Computed values

| crystal | system | theory | remark | result |
|---|---|---|---|---|
| amorphous SiO2 with 4.1 OH per 100 Å² of surface | reaction O-H* + Ru(acac)2(CO)2 → O-Ru(acac)(CO)2* + Hacac (Ru(acac)2(CO)2 = bis(acetylacetonato)dicarbonylruthenium) at a full inhibitor layer of bis(dimethylamino)dimethylsilane (bound by SiMe2(NMe2)2 + H* → SiC4H12N* + C2H7N; 2.1 per nm²), 1.45 nm² supercell | ωB97M-V//r²SCAN+rVV10 | not checked against measurements; one patch of a glass that a learned potential made; the slab has a lower form | reaction energy before product desorption, relative to the separated reactants 0.09 eV; E(separated products) − E(separated reactants) 1.45 eV |
| CH3CH* → CH3C* + H* on Ru(0001) | - | RPBE//rev-vdW-DF2 | not checked against measurements | surface reaction energy ΔE, each adsorbate in its own cell -0.69 eV |
| bare Ir(111) facet | reaction SiMe3* → SiMe2* + Me* (further dissociation; following SiMe3(NMe2) → SiMe3* + NMe2*; the grafted Si is bonded to one Ir of the surface), 1.02 nm² surface cell | RPBE//r²SCAN+rVV10 | not checked against measurements | reaction energy ΔE 0.25 eV; reaction energy for forming the product at the most favorable site found -0.23 eV |
| bare W(110) | reaction thiophene → C4H3S* + H* (by C-H scission), 1.13 nm² cell | optB88-vdW//r²SCAN+rVV10 | not checked against measurements | reaction energy before product desorption, relative to the separated reactants -2.64 eV |
| the reaction N2H4* → 2 NH2* on Mo(110) precovered with 6.2 Br per nm² | 1.12 nm² cell | r²SCAN+rVV10//rev-vdW-DF2 | not checked against measurements | surface reaction energy ΔE, each adsorbate in its own cell -2.67 eV |
| the reaction BHN(C(CH3)(NCH3))(CH3)* → Me-amd* + BH* on Rh(111) | Me-amd: N,N'-dimethylacetamidinate | optB88-vdW//rev-vdW-DF2 | not checked against measurements | surface reaction energy ΔE, each adsorbate in its own cell 0.28 eV |
| bare TiN(100) | reaction [C4H9O3P]H* + HfCl4 → [C4H9O3P]HfCl3* + HCl at a full inhibitor layer of butylphosphonic acid (bound by BuPO3H2 → PC4H10O3* + ½ H2; 5.6 per nm²), less one molecule per cell,, 1.78 nm² cell | r²SCAN+rVV10 | not checked against measurements; the separated products may be too high | E(separated products) − E(separated reactants) 0.97 eV |
| otherwise bare Si(001)-(2×1) strained +3.0% in plane | reaction H* + H* → H2(g) (recombinative desorption) at neighbouring atoms of two dimers in one row (Si-H and Si-H), 2.51 nm² surface cell | HSE06-D3(BJ)//r²SCAN+rVV10 | not checked against measurements; a bare dimer is flat rather than buckled in some state; on this stretched face a flat dimer may be lower | energy of reaction to the separated products 1.99 eV; reaction energy to the adsorbed products, before desorption 1.98 eV; E_des of the gaseous product 0.01 eV |